Simulation summary

| Crystal | Space group | Method | Remark | min. optical phonon freq. at Γ (imag. as negative) [cm^-1] |
|---|---|---|---|---|
| spinel MgV₂O₄ | Fd-3m | SevenNet-0 (machine-learned potential) | not the ground state | -71.49 |
| lead zinc copper oxide Pb₄ZnCuO₆ | C2/m | DFT (r2SCAN) | - | -185.5 |
| YHfCu intermetallic | P4/nmm | MACE-MPA-0 (machine-learned potential) | - | 76.63 |
| Au₃In intermetallic | P4/mmm | DFT-LDA | - | 74.43 |